m-hafnium dioxide, hydrogen at an interstitial site neighboring a tantalum-on-hafnium substitution, charge -1, spin 1/2, about C1 symmetry, nucleus: Ta with 1 H at 1.79 Å and 7 O at 2.07 to 2.31 Å, part of the defect and with the most spin | DD-PBE0 on HSE06 geometries | N↑ − N↓ in the atom's Voronoi cell 0.698 electrons
3C-silicon carbide in F-43m, chromium-on-silicon substitution, 3C polytype, charge +1, spin 1/2, about D2d symmetry, nucleus: C with 4 Si at 1.88 to 1.89 Å, 3.62 Å from the atom with the most spin, mean of 8 alike | r²SCAN on HSE06 geometries | N↑ − N↓ in the atom's Voronoi cell -0.001 electrons